Compound, Space group, Theory, Result
Sc8CP3S3, R-3m, r²SCAN, "electrons per atom (filled shells, Sc 3d) 1.9; band centre from the Fermi level (filled shells, Sc 3d) -3.02 eV; electrons per atom (filled shells, C 2p) 3.5; band centre from the Fermi level (filled shells, C 2p) -2.57 eV; electrons per atom (filled shells, P 3p) 4.1; band centre from the Fermi level (filled shells, P 3p) -3.38 eV"
triclinic InZnCl3, P1, r2SCAN+rVV10, "electrons per atom (filled shells, Zn 3d) 10; band centre from the valence band top (filled shells, Zn 3d) -6.10 eV; electrons per atom (filled shells, In 5s) 1.9; band centre from the valence band top (filled shells, In 5s) -1.80 eV; electrons per atom (filled shells, In 5p) 0.8; electrons per atom (filled shells, Cl 3p) 5.6"
RhSnBi, F-43m, r²SCAN, "electrons per atom (filled shells, Rh 4d) 8.5; band centre from the Fermi level (filled shells, Rh 4d) -2.52 eV; electrons per atom (filled shells, Sn 5s) 1.5; band centre from the Fermi level (filled shells, Sn 5s) -7.48 eV; electrons per atom (filled shells, Sn 5p) 2.4; band centre from the Fermi level (filled shells, Sn 5p) -3.43 eV"
Rb3IO5, Cmcm, r²SCAN, "electrons per atom (filled shells, Rb 4p) 6.0; band centre from the valence band top (filled shells, Rb 4p) -9.27 eV; electrons per atom (filled shells, I 5p) 1.5; band centre from the valence band top (filled shells, I 5p) -5.43 eV; electrons per atom (filled shells, O 2p) 5.1; band centre from the valence band top (filled shells, O 2p) -1.96 eV"
orthorhombic SnZnSr2O5, Cmc21, r²SCAN, "electrons per atom (filled shells, O 2p) 5.2; band centre from the valence band top (filled shells, O 2p) -1.93 eV"
tetragonal CuLa2N2F2, I4/mmm, r²SCAN, "electrons per atom (filled shells, N 2p) 4.1; band centre from the Fermi level (filled shells, N 2p) -2.95 eV; electrons per atom (filled shells, F 2p) 5.5; band centre from the Fermi level (filled shells, F 2p) -7.01 eV"
Cu2C5NH4SCl, Pc, r²SCAN, "electrons per atom (filled shells, N 2p) 3.3; band centre from the valence band top (filled shells, N 2p) -5.77 eV; electrons per atom (filled shells, H 1s) 0.6; band centre from the valence band top (filled shells, H 1s) -7.27 eV; electrons per atom (filled shells, Cu 3d) 9.8; band centre from the valence band top (filled shells, Cu 3d) -1.62 eV"
orthorhombic In3NiMgLa, Pmma, r²SCAN, "electrons per atom (filled shells, In 5s) 1.2; band centre from the Fermi level (filled shells, In 5s) -6.00 eV; electrons per atom (filled shells, In 5p) 2.4; band centre from the Fermi level (filled shells, In 5p) -2.96 eV"
BaAu2Al3, C2/m, r²SCAN, "electrons per atom (filled shells, Ba 5p) 6.0; band centre from the Fermi level (filled shells, Ba 5p) -13.72 eV; electrons per atom (filled shells, Au 5d) 9.6; band centre from the Fermi level (filled shells, Au 5d) -5.57 eV; electrons per atom (filled shells, Al 3p) 2.4; band centre from the Fermi level (filled shells, Al 3p) -3.70 eV"
tetragonal Al3In4MgBa2, P-4m2, r²SCAN, "electrons per atom (filled shells, Ba 5p) 6.0; band centre from the Fermi level (filled shells, Ba 5p) -13.86 eV; electrons per atom (filled shells, In 5s) 1.2; band centre from the Fermi level (filled shells, In 5s) -5.78 eV; electrons per atom (filled shells, In 5p) 2.6; band centre from the Fermi level (filled shells, In 5p) -2.49 eV"
orthorhombic IrTbGe, Pnma, r²SCAN, "electrons per atom (filled shells, Ge 4p) 2.9; band centre from the Fermi level (filled shells, Ge 4p) -3.58 eV"
monoclinic UCu2Na2S4, C2/m, r²SCAN, "electrons per atom (filled shells, Cu 3d) 9.7; band centre from the valence band top (filled shells, Cu 3d) -2.80 eV; electrons per atom (filled shells, U 6d) 2.5; electrons per atom (filled shells, U 5f) 2.9; band centre from the valence band top (filled shells, U 5f) -1.08 eV; electrons per atom (filled shells, S 3p) 4.8"
monoclinic Ga4Sc3La2, P21/c, r²SCAN, "electrons per atom (filled shells, La 5d) 2.2; band centre from the Fermi level (filled shells, La 5d) -1.65 eV; electrons per atom (filled shells, La 4f) 0.1; band centre from the Fermi level (filled shells, La 4f) -0.94 eV; electrons per atom (filled shells, Sc 3d) 1.6; band centre from the Fermi level (filled shells, Sc 3d) -1.18 eV"
orthorhombic Cu9Sr3Si2, Immm, r²SCAN, "electrons per atom (filled shells, Cu 3d) 9.8; band centre from the Fermi level (filled shells, Cu 3d) -3.18 eV; electrons per atom (filled shells, Si 3p) 3.7; band centre from the Fermi level (filled shells, Si 3p) -3.24 eV"
orthorhombic Cu2Ca, Imma, r²SCAN, "electrons per atom (filled shells, Cu 3d) 9.9; band centre from the Fermi level (filled shells, Cu 3d) -2.98 eV"
monoclinic Pd2Mg3La2, C2/m, r²SCAN, "electrons per atom (filled shells, La 5d) 2.5; band centre from the Fermi level (filled shells, La 5d) -1.76 eV; electrons per atom (filled shells, La 4f) 0.1; band centre from the Fermi level (filled shells, La 4f) -1.68 eV; electrons per atom (filled shells, Pd 4d) 9.4; band centre from the Fermi level (filled shells, Pd 4d) -3.30 eV"